First-principles data

Calculations on Si on As's site next to a vacancy of As in zinc-blende GaAs (space group F-43m) (charge +1, spin 1/2, about Cs symmetry, nucleus: As with 4 Ga at 2.45 to 2.48 Å, 2.46 Å from the atom with the most spin, mean of 2 alike) with DD-PBE0 on HSE06 geometries (remark: this charge is never the stable one) yield an eQV_zz/h at the ⁷⁵As nucleus of 28.6 MHz and a spin-up minus spin-down electron count in the atom's Voronoi cell of 0.039 electrons.